Simulation summary

ordered PtGe0.5Si0.5 (Pmc21), neutral platinum vacancy defect (site 3 of 4), relative to the pure elements, supercell of 32 atoms
functional: r2SCAN+SOC
remark: doubtful: it includes the strain energy of another functional's geometry
formation energy E_f: 1.6 eV

(11-20) NaAgCdSe2 surface (P3m1), t_film = 8.7 Å
functional: DFT (PBEsol)
surface formation energy: 0.4 J/m^2

Zr4C2NO (Cmmm)
functional: SevenNet-0 (machine-learned potential)
bulk modulus K: 228 GPa

Zr3PAs (Cmcm)
functional: HISS
D(E) averaged from about 0.4 eV below to about 0.4 eV above EF: 0.357 states/eV per atom

W2Mo3AlN6 (P3m1)
functional: DFT-LDA
D(E) averaged from about 0.4 eV below to about 0.4 eV above EF: 0.580 states/eV per atom

Zr6FeGa2 (P-62m)
functional: OFR2
D(E) averaged from about 0.4 eV below to about 0.4 eV above EF: 1.084 states/eV per atom

(100) Mg2Sn2GeO8 surface (C2/m), t_film = 5.0 Å
functional: r2SCAN+rVV10
electron affinity χ: 3.9 eV

In2Ga2Se5Te (Cm), sheet, 1-layer-thick film
functional: rVV10
remark: doubtful
electron affinity χ: 5.4 eV

(010) ScTaCo2Bi2 surface (Pmn21), t_film = 8.6 Å
functional: SG4
remark: doubtful: it includes the strain energy of another functional's geometry
surface formation energy: 1.9 J/m^2

La3RhPt2In3 (P-62m)
functional: MACE-MPA-0 (machine-learned potential)
bulk modulus K: 82 GPa

Zn7S6Te (R3m), neutral zinc vacancy defect (site 6 of 7), relative to the pure elements, supercell of 42 atoms
functional: r2SCAN+D3(BJ)-ATM+SOC
remark: doubtful: it includes the strain energy of another functional's geometry
formation energy E_f: 2.8 eV

chalcopyrite CuInS2 (I-42d), Bi substituting for In, 1 in 8
functional: HSE06 hybrid DFT
remark: doubtful: it includes the strain energy of another functional's geometry
energy of substitution: 1.8 eV

(100) LaCuAlSi2 surface (I-4m2), t_film = 8.1 Å
functional: DFT (PBEsol)
remark: doubtful
D(E) averaged from about 0.2 eV below to about 0.2 eV above EF: 0.360 states/eV per atom

Li3NbO4 (I4/mmm), (100) surface, 4.1 Å film
functional: r2SCAN+D3(BJ)
ionisation energy: 6.2 eV

Mg2Ga2S2Se3, substitutional chlorine on the sulfur site in a sheet, 12.5% Cl doping
functional: DFT (PBEsol)
remark: doubtful: the k-mesh, or the interpolation on it, may be too coarse
electron work function: 3.8 eV

WB2 (R-3m), (11-20) surface, 4.5 Å film
functional: r2SCAN meta-GGA
D(E) averaged from about 0.2 eV below to about 0.2 eV above EF: 0.153 states/eV per atom

Ta5Fe (P4/mmm), (110) surface, 4.5 Å film
functional: HSE06 hybrid DFT
remark: doubtful
D(E) averaged from about 0.2 eV below to about 0.2 eV above EF: 0.720 states/eV per atom

In3AsSb2 (P1), substitutional magnesium on the indium site (next to 3 As, 2 In and 1 Sb), 1 out of 18
functional: r2SCAN meta-GGA
remark: doubtful: it includes the strain energy of another functional's geometry
energy of substitution: -0.7 eV

(101) Rh3Si surface (I4/mcm), t_film = 10.8 Å
functional: MS1
electron work function: 4.8 eV

tungsten tetraboride (P63/mmc)
functional: r2SCAN meta-GGA
volume per atom: 8 Å3/atom

(001) BaPtGe surface (P213), t_film = 6.7 Å
functional: r2SCAN meta-GGA
average nearest-neighbor distance: 2.614 Å
separation of the film's two opposite outermost atomic planes: 5.333 Å
shortest interatomic distance: 2.383 Å

boron monoselenide (Fmm2), sheet, 2 monolayers
functional: HSE06+D3
remark: doubtful
conduction-band effective mass: 0.29 m₀

(100) La5Ga2 surface (Ibam), t_film = 7.9 Å
functional: r2SCAN meta-GGA
surface formation energy: 1.0 J/m^2

V6Mo5Ir (Immm), neutral Ir-on-Mo antisite (site 2 of 3), 24-atom cell, from the pure elements
functional: r2SCAN+D3(BJ)+SOC
remark: doubtful: it includes the strain energy of another functional's geometry
formation energy E_f: -1.2 eV

ZrTaAg (P4/nmm)
functional: r2SCAN+rVV10
remark: doubtful: it includes the strain energy of another functional's geometry
formation energy: -0.1 eV per atom

Ti5Pt5Ge3Si2 (Cm)
functional: r2SCAN meta-GGA
theoretical largest Eg near the Fermi energy: 1.087 eV
theoretical electronic gap between occupied and empty levels: 1.087 eV

Zr4Co7Ge6 (Im-3m), substitutional lead on the germanium site, 1 out of 12
functional: r2SCAN meta-GGA
D(E) averaged from about 0.4 eV below to about 0.4 eV above EF: 0.543 states/eV per atom

ScInTe3 (Cc), As substituting for Te (next to 1 In and 2 Sc), 1 in 18
functional: PET-OMat-S (machine-learned potential)
remark: doubtful: it includes the strain energy of another functional's geometry
energy of substitution: 1.3 eV

Sr2IrPt3Ge4 (C222), substitutional lanthanum on the strontium site, 1 out of 6
functional: HSE06 hybrid DFT
D(E) averaged from about 0.4 eV below to about 0.4 eV above EF: 0.324 states/eV per atom

IrCu2 (P-3m1), Pd substituting for Cu, 1 in 18
functional: r2SCAN meta-GGA
D(E) averaged from about 0.4 eV below to about 0.4 eV above EF: 0.682 states/eV per atom

hexagonal diamond silicon, cadmium on a lattice site, 1 out of 48
functional: DFT-LDA
remark: doubtful
net spin magnetisation per cell: 0.000 μB

Ir2CoAl, (11-20) film, roughly 8 angstroms thick
functional: HSE06 hybrid DFT
D(E) averaged from about 0.2 eV below to about 0.2 eV above EF: 0.381 states/eV per atom
spin polarization around the Fermi energy: 30.82 %
maximum site-projected spin moment: 2.182 μB